First-principles data

CCSD(T)//PBE0-D3(BJ) predicts that the gas-phase reaction Si(NMe2)3(O2CH) → Si(NMe2)3 + O2CH (remark: not checked against measurements; a large T1 diagnostic; the program warned about an electronic state) has a bond dissociation enthalpy, ΔH_298 of 536.6 kJ/mol.